Calculated properties

GaCuAg2Se4 (I-4, No. 82) by DFT (r2SCAN) → R(450 nm) 14 %, R(550 nm) 4 %, R(633 nm) 15 %, R(650 nm) 24 %